DFT results

According to r2SCAN meta-GGA, Hf2CN4 in P-3m1, no. 164 has a m_e* of 0.90 mₑ.
According to HSE06+D3(BJ), C10H4Cl5NO2S in P-1, no. 2 (-2% [001] uniaxial strain) has a m_e* of 4.06 mₑ.
According to vdW-DF-cx, Zn2HgS2Se in R3m, no. 160 (remark: doubtful: the gap is so narrow that the bands may be inverted) has a m_e* of 0.05 mₑ.
According to WC, LiSr2AuO4 in P4/mmm (+2% biaxial strain in the (001) plane) has a m_e* of 0.97 mₑ.